Calculated properties

Calculations on tetragonal Ca4Ga3 (P4/mmm) (element: Li) with DFT-r2SCAN yield an average Li binding energy at interstitial sites of 0.46 eV per atom, an average lithium insertion voltage of 0.46 V, a volumetric strain ΔV/V0 due to filling with Li of 2.7 %, an energy above the convex hull of competing phases when fully loaded with lithium of 24 meV atom⁻¹ and an absolute value of the volume change per inserted lithium atom of 5.2 Å3.

With r2SCAN+U, we obtain for orthorhombic CoVO4 (Cmcm) (element: Li) an average Li binding energy at interstitial sites of 4.08 eV per atom, an average lithium insertion voltage of 4.08 V, a volumetric strain ΔV/V0 due to filling with Li of 17.8 %, a lithium uptake in atoms per formula unit of 1 and an energy above the convex hull of competing phases when fully loaded with lithium of 4 meV atom⁻¹.

Calculations on triclinic CoMnF8 (P-1) (element: Li) with r2SCAN+U yield an average Li binding energy at interstitial sites of 6.99 eV per atom, an average lithium insertion voltage of 6.99 V, a volumetric strain ΔV/V0 due to filling with Li of 27.5 %, a lithium uptake in atoms per formula unit of 1 and an energy above the convex hull of competing phases when fully loaded with lithium of 14 meV atom⁻¹.

Calculations on monoclinic Mn2TeO6 (P2_1/c) (element: Li) with r2SCAN+U yield an average Li binding energy at interstitial sites of 2.72 eV per atom, an average lithium insertion voltage of 2.72 V, a volumetric strain ΔV/V0 due to filling with Li of 16.8 %, a lithium uptake in atoms per formula unit of 2 and an energy above the convex hull of competing phases when fully loaded with lithium of 75 meV atom⁻¹.

Calculations on scheelite-type YCrO4 (element: Li) with r2SCAN+U yield an average Li binding energy at interstitial sites of 2.59 eV per atom, an average lithium insertion voltage of 2.59 V, a volumetric strain ΔV/V0 due to filling with Li of 20.3 %, a lithium uptake in atoms per formula unit of 2 and an energy above the convex hull of competing phases when fully loaded with lithium of 95 meV atom⁻¹.

Calculations on ZnCrF7 (Imma) (element: Li) with r2SCAN+U yield an average Li binding energy at interstitial sites of 6.03 eV per atom, an average lithium insertion voltage of 6.03 V, a volumetric strain ΔV/V0 due to filling with Li of 5.2 %, a lithium uptake in atoms per formula unit of 1 and an energy above the convex hull of competing phases when fully loaded with lithium of 22 meV atom⁻¹.

With r2SCAN+U, we obtain for triclinic AgMnF6 (P-1) (element: Li) an average Li binding energy at interstitial sites of 5.24 eV per atom, an average lithium insertion voltage of 5.24 V, a volumetric strain ΔV/V0 due to filling with Li of 16.5 %, a lithium uptake in atoms per formula unit of 1 and an energy above the convex hull of competing phases when fully loaded with lithium of 23 meV atom⁻¹.

With r2SCAN+U, we obtain for monoclinic MoP2O7 (C2) (element: Li) an average Li binding energy at interstitial sites of 3.67 eV per atom, an average lithium insertion voltage of 3.67 V, a volumetric strain ΔV/V0 due to filling with Li of 3.1 %, a lithium uptake in atoms per formula unit of 1 and an energy above the convex hull of competing phases when fully loaded with lithium of 9 meV atom⁻¹.

With DFT-r2SCAN, we obtain for monoclinic GdCu3O6 (C2/m) (element: Li) an average Li binding energy at interstitial sites of 3.84 eV per atom, an average lithium insertion voltage of 3.84 V, a volumetric strain ΔV/V0 due to filling with Li of -2.6 %, a lithium uptake in atoms per formula unit of 1 and an energy above the convex hull of competing phases when fully loaded with lithium of 98 meV atom⁻¹.

With r2SCAN+U, we obtain for orthorhombic Cr3O8 (Pnnm) (element: Li) an average Li binding energy at interstitial sites of 4.73 eV per atom, an average lithium insertion voltage of 4.73 V, a volumetric strain ΔV/V0 due to filling with Li of -7.5 %, a lithium uptake in atoms per formula unit of 0.5 and an energy above the convex hull of competing phases when fully loaded with lithium of 33 meV atom⁻¹.

With r2SCAN+U, we obtain for triclinic MnCr2O8 (P-1) (element: Li) a mean binding energy of Li in the voids of 4.55 eV per atom, a mean voltage on filling with Li of 4.55 V, a swelling on filling with Li of -4.5 %, an energy above rivals once filled with Li of 19 meV per atom and a mean voltage of filling it with Li of 4.55 V.

Calculations on tetragonal ErCrO4 (I4_1/a) (element: Li) with r2SCAN+U (remark: 4f levels left out) yield an average Li binding energy at interstitial sites of 2.69 eV per atom, an average lithium insertion voltage of 2.69 V, a volumetric strain ΔV/V0 due to filling with Li of 21.2 %, a lithium uptake in atoms per formula unit of 2 and an energy above the convex hull of competing phases when fully loaded with lithium of 82 meV atom⁻¹.

With r2SCAN+U, we obtain for zircon-type ScVO4 (I4_1/amd) (element: Li) an average Li binding energy at interstitial sites of 2.13 eV per atom, an average lithium insertion voltage of 2.13 V, a volumetric strain ΔV/V0 due to filling with Li of 2.8 %, a lithium uptake in atoms per formula unit of 2 and an energy above the convex hull of competing phases when fully loaded with lithium of 69 meV atom⁻¹.

Calculations on triclinic AlCrVO7 (P-1) (element: Li) with DFT-r2SCAN yield an average Li binding energy at interstitial sites of 3.05 eV per atom, an average lithium insertion voltage of 3.05 V, a volumetric strain ΔV/V0 due to filling with Li of -0.5 %, a lithium uptake in atoms per formula unit of 1 and an energy above the convex hull of competing phases when fully loaded with lithium of 70 meV atom⁻¹.

Calculations on orthorhombic Na3VO4 (Pmn2_1) with DFT-r2SCAN yield an average Li binding energy at interstitial sites of 0.45 eV per atom, a volumetric strain ΔV/V0 due to filling with Li of -8.3 %, an average lithium insertion voltage of 0.45 V, a lithium uptake in atoms per formula unit of 1 and an energy above the convex hull of competing phases when fully loaded with lithium of 27 meV atom⁻¹.

With DFT-r2SCAN, we obtain for AlVMoO7 (Pnma) an average Li binding energy at interstitial sites of 2.54 eV per atom, a volumetric strain ΔV/V0 due to filling with Li of -0.7 %, an average lithium insertion voltage of 2.54 V, a lithium uptake in atoms per formula unit of 0.5 and an energy above the convex hull of competing phases when fully loaded with lithium of 35 meV atom⁻¹.

Calculations on CoAsO4 (Cmcm) (element: Li) with r2SCAN+U yield an average Li binding energy at interstitial sites of 4.26 eV per atom, an average lithium insertion voltage of 4.26 V, a volumetric strain ΔV/V0 due to filling with Li of 8.4 %, a lithium uptake in atoms per formula unit of 1 and an energy above the convex hull of competing phases when fully loaded with lithium of -3 meV atom⁻¹.

Calculations on trigonal SrMn(PO4)2 (P-3) (element: Li) with r2SCAN+U yield an average Li binding energy at interstitial sites of 3.82 eV per atom, an average lithium insertion voltage of 3.82 V, a volumetric strain ΔV/V0 due to filling with Li of 10.0 %, a lithium uptake in atoms per formula unit of 2 and an energy above the convex hull of competing phases when fully loaded with lithium of 4 meV atom⁻¹.

With r2SCAN+U, we obtain for rhombohedral LiTi2O4 (R-3m) (element: Li) an average Li binding energy at interstitial sites of 1.24 eV per atom, an average lithium insertion voltage of 1.24 V, a volumetric strain ΔV/V0 due to filling with Li of 1.4 %, an energy above the convex hull of competing phases when fully loaded with lithium of 20 meV atom⁻¹ and a maximum lattice strain upon complete lithium intercalation of 1.6 %.

With r2SCAN+U, we obtain for tetragonal CrO2 (I4/m) (element: Li) an average Li binding energy at interstitial sites of 3.97 eV per atom, an average lithium insertion voltage of 3.97 V, a volumetric strain ΔV/V0 due to filling with Li of -0.9 %, a lithium uptake in atoms per formula unit of 0.25 and an energy above the convex hull of competing phases when fully loaded with lithium of 55 meV atom⁻¹.

With r2SCAN+U, we obtain for CrVO4-type FeVO4 (element: Li) an average Li binding energy at interstitial sites of 3.03 eV per atom, an average lithium insertion voltage of 3.03 V, a volumetric strain ΔV/V0 due to filling with Li of 7.7 %, a lithium uptake in atoms per formula unit of 1 and an energy above the convex hull of competing phases when fully loaded with lithium of 12 meV atom⁻¹.

With r2SCAN+U, we obtain for cubic perovskite SrCoO3 (element: Li) an average Li binding energy at interstitial sites of 3.19 eV per atom, an average lithium insertion voltage of 3.19 V, a volumetric strain ΔV/V0 due to filling with Li of 22.7 % and an energy above the convex hull of competing phases when fully loaded with lithium of 67 meV atom⁻¹.

With r2SCAN+U, we obtain for monoclinic VF4 (P2_1/c) (element: Li) an average Li binding energy at interstitial sites of 4.32 eV per atom, an average lithium insertion voltage of 4.32 V, a volumetric strain ΔV/V0 due to filling with Li of 2.0 %, a lithium uptake in atoms per formula unit of 1 and an energy above the convex hull of competing phases when fully loaded with lithium of -8 meV atom⁻¹.

Calculations on NiGaF6 (R-3) (element: Li) with r2SCAN+U yield an average Li binding energy at interstitial sites of 6.06 eV per atom, an average lithium insertion voltage of 6.06 V, a volumetric strain ΔV/V0 due to filling with Li of 8.3 %, a lithium uptake in atoms per formula unit of 1 and an energy above the convex hull of competing phases when fully loaded with lithium of 36 meV atom⁻¹.